{"formula": "(101) surface of α-cristobalite SiO2 with 4.9 Q³ silanols/nm²", "case": "band of the antisymmetric Hf-Cl stretch of Cl bonded to Hf (one mode per cell) at the reacting site before the step O-HfCl3* + H2Se → O-HfCl2(SeH)* + HCl (earlier: HfCl4 binds at O-H and loses Cl as HCl), 1.6 nm² cell", "xc": "HSE06-D3(BJ)", "remark": "not checked against measurements; less sure, as it couples to atoms that were held", "per-cell infrared absorption intensity for light polarized normal to the surface [km/mol]": 4.0}